Simulation summary

formula	space group	system	method	remark	result
Np2Pd2In	P4/mbm	(100) surface, 7.5 Å film	MGGAC	not the ground state; doubtful	density of states within about 0.2 eV of the Fermi level 0.693 states/eV per atom
Mg2VI6 (magnesium vanadium iodide)	No. 12	2D slab, 2 ML	HSE06+D3(BJ)	-	ionization potential 6.4 eV
Ca3InO (calcium indium oxide)	No. 221	neutral vacancy on the In sublattice, calculated in a cell of 35 atoms	r2SCAN+D4	-	density of states within about 0.4 eV of the Fermi level 0.426 states/eV per atom
CoAlGe (cobalt aluminum germanide)	No. 129	-	LDA	-	density of states within about 0.2 eV of the Fermi level 0.432 states/eV per atom; spin polarisation near the Fermi level 22.95 %; largest spin moment on one atom 0.475 μB